Simulation summary

Within DFT-r2SCAN, intermetallic YCuAl [P-62m] is found to have a density of states within about 0.4 eV of the Fermi level of 0.505 states/eV per atom.

The neutral Zn vacancy (site 2 of 2) in MgCdZn6O8 (magnesium cadmium zinc oxide) [P3m1] (32-atom cell) was studied in DFT-r2SCAN, where its computed widest gap near the Fermi level equals 1.159 eV and its computed gap between filled and empty levels equals 0.000 eV.